Computed values

amorphous InGaZnO$_4$, O atom (neighbours Ga at 1.90 Å (which has 4 O), Zn at 2.14 Å (4 O), In at 2.18 Å (4 O), Zn at 2.22 Å (4 O); 2.51 Å from the defect) at an O vacancy (charge +2; the missing O was bonded to 1 Ga and 3 Zn; nearest metals Zn at 2.1 Å, Zn at 2.1 Å, Ga at 2.1 Å, Zn at 2.3 Å and Ga at 3.1 Å), 1 eV broadening, energies calibrated against the measured ZnO peak
functional: r²SCAN with a full core hole
remark: such values missed their lab check; a learned potential made the glass
O K-edge XANES onset energy at σ = 0.25 Mb: 531.88 eV
normalized first moment of the O K-edge XAS spectrum over 528–548 eV: 538.06 eV
position of the 1st of 3 absorption peaks at the O K edge: 534.6 eV
E$_{peak}$ (O K-edge XAS, 2nd of 3 peaks): 536.5 eV
O K-edge XANES peak position (peak 3 of 3): 543.2 eV